densified amorphous SiO2, one H2 molecule, at one cell's bottleneck, in a ring of 8 Si and 8 O atoms, centred 1.92 Å from the nearest atom of the undisturbed glass, closest contact H to O 2.18 Å
functional: r2SCAN+rVV10
remark: not checked against measurements; the glass is a bond-switching model
barrier to permeation (highest point of the easiest path through the glass, relative to the free gas): 0.64 eV
barrier to diffusion (highest point of the easiest path through the glass, relative to the lowest site): 0.77 eV
zero-point correction to the barrier to permeation: 0.14 eV